Calculated properties

PBEsol run on zinc-blende gallium monoarsenide, Ti_Ga center, q = -1, 2 unpaired spins (remark: from a small supercell, whose images affect the defect strongly; the force constants are rough; sensitive to a small gap between the defect's levels) finished: radial force constant kr between Ti and each of its 4 nearest As neighbours = 6.8 eV/Å²